Calculated properties

formula	system	functional	remark	transition-state energy relative to that on the clean surface, both referenced to the gas phase [eV]
the reaction MoO2F2* → MoOF2* + O* on Mo(110) precovered with 7.1 CH3 per nm²	1.12 nm² cell	optB88-vdW//rev-vdW-DF2	the same calculation in rev-vdW-DF2 missed its lab check on clean surfaces' barriers; the clean surface was searched harder than the layer	1.67
reaction Ir(C2H4)2(acac)* → Ir(CH3C(O)CC(CH3)O)(C2H4)2* + H* on Ir(111) precovered with 6.2 CH3 per nm²	1.61 nm² cell, acac: acetylacetonate	rev-vdW-DF2	this method missed its lab check on clean surfaces' barriers; it binds differently on the clean surface	2.44
reaction Rh(acac)(cod)* → Rh(CH3C(O)CHC(CH2)O)(cod)* + H* on Rh(111) precovered with 23.5 B per nm²	1.57 nm² cell, acac: acetylacetonate, cod: 1,5-cyclooctadiene	r2SCAN+rVV10//rev-vdW-DF2	the same calculation in rev-vdW-DF2 missed its lab check on clean surfaces' barriers; the layer has a lower arrangement that the search missed; the surface itself rearranges; the search may have missed a lower arrangement of the layer; the slab's lower magnetic state isn't used; it binds differently on the clean surface	1.51
reaction N2H4* → 2 NH2* on Ru(10-15) precovered with 1.2 dmpd per nm²	1.69 nm² cell, dmpd: 2,4-dimethylpentadienyl	rev-vdW-DF2	this method missed its lab check on clean surfaces' barriers; the clean surface's cell may differ in width	0.49